Calculated properties

When a neutral Zn-on-Sc antisite (4-fold site) in Sc2ZnO4 (R3m) (28-atom cell, from the pure elements) is calculated with DFT (PBEsol), the formation enthalpy is 6.6 eV.

When a neutral silver-on-arsenic antisite defect (AgAs) in SrCaAg2As2 (P-3m1, no. 164) (pure-element reservoirs, 24-atom supercell) is calculated with HSE06 hybrid DFT (remark: doubtful: it includes the strain energy of another functional's geometry), the formation enthalpy is 2.8 eV.